Calculations on the cyclo[BBB](ad) → BBB(ad) isomerization at the Mo(321) surface with rev-vdW-DF2 (remark: this method missed its lab check) yield a barrier height from the adsorbed reactant to the transition state of 0.18 eV.

With optB88-vdW//rev-vdW-DF2, we obtain for the reaction CH3C* → CH3* + C* on Si-terminated HfSi(210) (axes b < c < a) (remark: the same calculation in rev-vdW-DF2 missed its lab check) a barrier height from the adsorbed reactant to the transition state of 1.93 eV.

Calculations on the decomposition of adsorbed Rh(hfac)(CO)2 to adsorbed Rh(CO)2 and adsorbed hexafluoroacetylacetonate on Rh(211) (hfac: hexafluoroacetylacetonate) with RPBE//rev-vdW-DF2 (remark: DFT didn't follow the whole path) yield a barrier height from the adsorbed reactant to the transition state of 0.55 eV and a transition-state energy referenced to the vapor-phase reactant of -0.80 eV.

With RPBE//rev-vdW-DF2, we obtain for the reaction RuO3* → RuO2* + O* on Ru(0001) precovered with 3.9 C per nm² (1.02 nm² cell) (remark: the layer rearranges into a higher form than its reference, and a lower one may exist; an adsorbed state may be short-lived; the search may have missed a lower arrangement of the layer; the top lies below the separated reactants or products) a barrier height from the adsorbed reactant to the transition state of -0.06 eV.

With optB88-vdW//rev-vdW-DF2, we obtain for the elementary step SiHCH3* + * → CH3* + SiH* on Ni(111) (remark: the same calculation in rev-vdW-DF2 missed its lab check) a barrier height from the adsorbed reactant to the transition state of 1.00 eV.

With optB88-vdW//rev-vdW-DF2, we obtain for *SiH2N(CH3)2 → *SiHN(CH3)2 + *H on Mo5Si3(110) (Si-terminated) (remark: the same calculation in rev-vdW-DF2 missed its lab check; the barrier may be too low, as DFT didn't follow the whole path) a barrier height from the adsorbed reactant to the transition state of 0.74 eV.

Calculations on CH3CH(CH2)CH3 ligand loss from adsorbed Al(CH3CH(CH2)CH3)(acac) giving surface-bound Al(acac) and CH3CH(CH2)CH3 species on CoAl(110) (Al/Co-terminated) (acac: acetylacetonate) with optB88-vdW//rev-vdW-DF2 (remark: the same calculation in rev-vdW-DF2 missed its lab check; the program warned about an electronic state; an earlier saddle may be higher) yield a barrier height from the adsorbed reactant to the transition state of 0.73 eV.

Calculations on CH2NC(CH3)NCH* -> CH2NC(CH3)NC* + H* on δ-Ni2Si(100) with Ni termination, in the b < a < c setting with r2SCAN+rVV10//rev-vdW-DF2 (remark: the same calculation in rev-vdW-DF2 missed its lab check) yield a barrier height from the adsorbed reactant to the transition state of 0.60 eV.

With RPBE//rev-vdW-DF2, we obtain for HCO* -> CO* + H* on PtSi(011) with Si termination, in the b < a < c setting a barrier height from the adsorbed reactant to the transition state of 0.52 eV.

With optB88-vdW//rev-vdW-DF2, we obtain for the reaction CCHCHCHCCHO* → CCHCHCHC* + HCO* on Ir(211) (remark: the same calculation in rev-vdW-DF2 missed its lab check) a barrier height from the adsorbed reactant to the transition state of 0.54 eV.

Calculations on the reaction CH3C(CH3)NCCH2* → CH3C(CH2)NCCH2* + H* on Si-terminated NiSi2(111) with rev-vdW-DF2 (remark: this method missed its lab check) yield a barrier height from the adsorbed reactant to the transition state of 0.78 eV.

Calculations on cyclo[CH(SiH)CHCHCHCH]* -> cyclo[CH(Si)CHCHCHCH]* + H* on Si-terminated TaSi2(10-12) with optB88-vdW//rev-vdW-DF2 (remark: the same calculation in rev-vdW-DF2 missed its lab check) yield a barrier height from the adsorbed reactant to the transition state of 0.04 eV.

Calculations on the reaction Al(CH3CH(CH2)CH3)2(acac)* → Al(CH3CH(CH2)CH3)(acac)* + CH3CH(CH2)CH3* on Al/Ir-terminated IrAl(110) (acac: acetylacetonate) with RPBE//rev-vdW-DF2 (remark: DFT didn't follow the whole path; the reactant is unbound in this method, so this means little) yield a barrier height from the adsorbed reactant to the transition state of 0.69 eV.

Calculations on the reaction TiI2* → TiI* + I* on Si/Ti-terminated C54-TiSi2(131) (axes a < b < c) with optB88-vdW//rev-vdW-DF2 (remark: the same calculation in rev-vdW-DF2 missed its lab check) yield a barrier height from the adsorbed reactant to the transition state of 0.77 eV.

With RPBE//rev-vdW-DF2, we obtain for the reaction Al(N(CH3)2)I* → Al(N(CH3)2)* + I* on Al-terminated Al3Ti(110) a barrier height from the adsorbed reactant to the transition state of 0.95 eV.

With rev-vdW-DF2, we obtain for WHCl5(ads) → WCl5(ads) + H(ads) on the W(110) surface (remark: this method missed its lab check; a pose with a barely broken bond is lower; the saddle is mainly another motion than the bond's breaking) a barrier height from the adsorbed reactant to the transition state of 0.00 eV.

Calculations on the dissociation step *cyclo[C(CH2CH3)(SiCl2)CHCHCHCH] → *C5H4Et + *SiCl2 on RuSi(110) (CsCl prototype, Ru/Si-terminated) with r2SCAN+rVV10//rev-vdW-DF2 (remark: the same calculation in rev-vdW-DF2 missed its lab check) yield a barrier height from the adsorbed reactant to the transition state of 1.23 eV.

Calculations on the reaction Ti(N(CH3)2)3(NH2)(Cp)* → Ti(N(CH3)2)3(Cp)* + NH2* on N/Ti-terminated TiN(100) with optB88-vdW//rev-vdW-DF2 (remark: the same calculation in rev-vdW-DF2 missed its lab check) yield a barrier height from the adsorbed reactant to the transition state of 0.76 eV.

With rev-vdW-DF2, we obtain for the elementary step Al(CH3)3I* + * → Al(CH3)2I* + CH3* on Cu(111) (remark: this method missed its lab check; an adsorbate has partly split) a barrier height from the adsorbed reactant to the transition state of 0.73 eV.

With r2SCAN+rVV10//rev-vdW-DF2, we obtain for the reaction SiH3SiH* → SiH3* + SiH* on Si-terminated tetragonal MoSi2(112) (remark: the same calculation in rev-vdW-DF2 missed its lab check) a barrier height from the adsorbed reactant to the transition state of 0.66 eV.

Calculations on AlH2(CH3)* → AlH2* + CH3* on Al-terminated RuAl(100) with optB88-vdW//rev-vdW-DF2 (remark: the same calculation in rev-vdW-DF2 missed its lab check) yield a barrier height from the adsorbed reactant to the transition state of 1.20 eV and a transition-state energy referenced to the vapor-phase reactant of -1.20 eV.

With rev-vdW-DF2, we obtain for the reaction Cu(hfac)(vtms)* → Cu(hfac)* + vtms* on Al-terminated θ-CuAl2(001) precovered with 15.9 Al per nm² (1.83 nm² cell, hfac: hexafluoroacetylacetonate, vtms: vinyltrimethylsilane, SiC5H12) (remark: this method missed its lab check on clean surfaces' barriers; the surface itself rearranges; a bond is so stretched that an adsorbate may be little more than its pieces; an adsorbed state may be short-lived; it may split as it lands; only an estimate, as no saddle converged; further bonds break past the saddle) a barrier height from the adsorbed reactant to the transition state of 0.32 eV.

Calculations on the reaction Mo((CH3)3CN)(N(CH3)2)2* → Mo(N(CH3)2)2* + (CH3)3CN* on Si-terminated Mo3Si(110) with r2SCAN+rVV10//rev-vdW-DF2 (remark: the same calculation in rev-vdW-DF2 missed its lab check) yield a barrier height from the adsorbed reactant to the transition state of 0.80 eV.

Calculations on the reaction Ta((CH3)3CN)(N(CH3)2)3(NH)* → Ta((CH3)3CN)(N(CH3)2)3* + NH* on N-terminated ε-TaN(10-11) with RPBE//rev-vdW-DF2 (remark: the saddle has no imaginary mode on a rigid slab; the barrier may be too low, as DFT didn't follow the whole path) yield a barrier height from the adsorbed reactant to the transition state of 0.28 eV.